DFT results

Compound; Symmetry; Case; Method; Remark; Density of electronic states g(E) within roughly 0.4 eV on either side of the Fermi level [states/eV per atom]
ZrRh2Cu; P4/mmm; neutral Rh vacancy, 32-atom cell; r2SCAN; doubtful; 0.691
CaYSeS; R3m; neutral Y interstitial, calculated in a cell of 28 atoms; vdW-DF2; -; 0.367